[PBEsol on r2SCAN geometries] Al (Fm-3m), dissolved Ag (remark: the same calculation in r2SCAN missed its lab check on differences between solutes): equilibrium activation energy of diffusion by vacancies, from its most stable site = 1.24 eV
[optB86b-vdW on r2SCAN geometries] Re (P6_3/mmc), dissolved Rh (remark: the same calculation in r2SCAN missed its lab check on differences between solutes): equilibrium activation energy of diffusion by vacancies, from its most stable site = 5.32 eV